{"formula": "calcium indium oxide (CaIn2O4)", "sg": "P21/m", "xc": "r2SCAN meta-GGA", "mean distance from Ca to its 5 nearest neighbours [Å]": 2.429}